DFT results

Measurements on MgGeO3 (phase not stated) find a formation enthalpy of -1208.3 kJ/mol, or -2.5046 eV/atom (298 K). With PBE, we obtain for MgGeO3 (magnesium metagermanate) [I4/mcm, No. 140] a formation energy of -1.85 eV/atom.

With r2SCAN, we obtain for CdHg2SeTe2 [P3m1] a formation energy of -0.35 eV/atom.

With r2SCAN, we obtain for Sr2SnZrO6 [Fm-3m, No. 225] a formation energy of -3.06 eV/atom.

With PBE, we obtain for AuPd3Sn4 [C2/m, No. 12] a formation energy of -0.42 eV/atom.